DFT results

Q: What does SOGGA give for BeHg3STe3 (space group Pmm2)?
A: The calculated VBM–CBM gap is 0.00 eV.

Q: What does BLYP give for AlB2-type titanium diboride (+3.6% uniaxial strain along [11-20], other dimensions held)?
A: The density of electronic states g(E) within roughly 0.2 eV on either side of the Fermi level is 0.154 states/eV per atom, the mean Fermi velocity ⟨v_F⟩ is 4.121 10⁵ m/s, the elastic strain energy is 19.75 meV per atom and the uniaxial tensile stress (negative in compression) is 19.45 GPa.